Si on Se's site in Mg2SiSe4 (Pnma) (site 8d at 0.17 0.52 0.25) was studied in r2SCAN with HSE06 band edges (remark: further charges may be stable), where its emission linewidth at 300 K for electron capture by the +1 charge state equals 0.43 eV.
Within DFT (r2SCAN), the (10-11) surface of Zr3TiZn8 (R3m) (ending in Zr over 3 Zn, Zr, Zn and Ti and, on the other side, ending in Zn over Zr, 3 Zn and Ti) is found to have an average surface energy of 1.70 J/m2 and a half the trace of the mean surface stress tensor (tensile positive) of 1.5 N/m.